When a neutral thallium vacancy in PdTlF3 [Pm-3m, cubic] (vs. pure elements, 40 atoms/cell) is calculated with LDA (remark: doubtful: it includes the strain energy of another functional's geometry), the defect formation energy is 1.77 eV.

We ran r2SCAN on a neutral yttrium vacancy in Al3Pd2Y [P6/mmm, hexagonal] (vs. pure elements, 54 atoms/cell) and found that its defect formation energy is 4.86 eV.

When a neutral silicon vacancy in Ge5Si2C [Cmm2, orthorhombic] (vs. pure elements, 32 atoms/cell) is calculated with PBEsol, the defect formation energy is 1.58 eV.

We ran vdW-DF3-opt1 on the neutral lithium interstitial in CuMgSb [Cmc2_1, orthorhombic] (vs. pure elements, 24 atoms/cell) (remark: doubtful: it includes the strain energy of another functional's geometry) and found that its defect formation energy is 0.16 eV.

When a neutral nickel vacancy in CdNi4Lu [F-43m, cubic] (vs. pure elements, 24 atoms/cell) is calculated with SevenNet-0 (machine-learned potential), the defect formation energy is 1.28 eV.

We ran r2SCAN on a neutral aluminum-on-titanium antisite in AlCuRhTi [F-43m, cubic] (vs. pure elements, 32 atoms/cell) and found that its defect formation energy is 0.16 eV.

We ran LDA on a neutral Ca vacancy in Ra2CaPtO6 [Fm-3m] (40-atom cell, from the pure elements) (remark: doubtful: it includes the strain energy of another functional's geometry) and found that its defect formation energy is 8.49 eV.

We ran PET-OMat-S (machine-learned potential) on a neutral zirconium vacancy (13-fold site) in Sn2CoZr6 [P-62m, hexagonal] (vs. pure elements, 27 atoms/cell) and found that its defect formation energy is 2.15 eV.

When a neutral hafnium vacancy in Ni2TiHfSi2 [Pmn2_1, orthorhombic] (vs. pure elements, 24 atoms/cell) is calculated with PET-OMat-S (machine-learned potential), the defect formation energy is 3.42 eV.

We ran HSE06 on a neutral tungsten vacancy in Mo3W2Ta [P4/mmm, tetragonal] (vs. pure elements, 24 atoms/cell) (remark: doubtful: it includes the strain energy of another functional's geometry) and found that its defect formation energy is 4.90 eV.

We ran r2SCAN+SOC on a neutral ruthenium vacancy in GaPdRuZr [I-4m2, tetragonal] (vs. pure elements, 32 atoms/cell) and found that its defect formation energy is 1.11 eV.

We ran LDA on a neutral oxygen vacancy (site 1 of 4) in NbTaAl2O8 [C2, monoclinic] (vs. pure elements, 24 atoms/cell) (remark: doubtful: it includes the strain energy of another functional's geometry) and found that its defect formation energy is 6.20 eV.